{"formula": "ordered Zr0.75Ti0.25Ni2", "sg": "Immm", "xc": "PET-OMat-S (machine-learned potential)", "remark": "doubtful: the cell and its end members may not have kept one structure", "enthalpy of mixing ΔH_mix from the I4/mmm end members TiNi2 and ZrNi2 [meV atom⁻¹]": 9.762}